DFT results

Q: What does AM05 give for trigonal Mg3Bi2?
A: The second-order elastic constant C33 is 68.9 GPa, the second-order elastic constant C44 is 15.5 GPa and the second-order elastic constant C66 is 14.5 GPa.

Task: estimate the PBE result for Bi4Ge3O12 in I-43d.
Answer: E_f -1.46 eV/atom

Task: estimate the r²SCAN+D3 result for full-Heusler Ru2VSi.
Answer: unit-cell parameter a 5.870 angstrom

In the lab, CdCr2S4 (Fd-3m) shows an optical gap of 1.57 eV (spinel, optical measurements).
Task: estimate the CAM-B3LYP result for spinel CdCr2S4 in Fd-3m (on the r2SCAN structure).
Answer: computed energy band gap 4.62 eV

Q: What does LDA give for LiGdF4 in I41/a?
A: The spin magnetic moment of Gd is 6.79 Bohr magnetons.

Experimentally, LiSrAlF6 (P-31c) has an optical gap of 10.4 eV (optical absorption edge).
Task: estimate the r²SCANh result for LiSrAlF6 in P-31c.
Answer: computed energy band gap 9.44 eV

Task: estimate the HSE06 result for Gd5Si3 in P63/mcm.
Answer: spin magnetic moment of Gd 7.32 Bohr magnetons

As measured, Pt2Si (I4/mmm) has a = 3.933, c = 5.91 Å (tetragonal).
Q: What does PBE0 give for α-Pt2Si?
A: The unit-cell parameter a is 3.949 angstrom and the c-axis length is 5.886 angstrom.